DFT results

detailed balance with unit sticking on rev-vdW-DF2 run on CH₃NCH₂ adsorbed on the Al/Co termination of CoAl(110) (remark: this method missed its lab check on binding energies) finished: log10 of the desorption rate constant in s⁻¹ (200 °C) = -3.0, log10 of the desorption rate constant in s⁻¹ (300 °C) = 0.7, log10 of the desorption rate constant in s⁻¹ (400 °C) = 3.2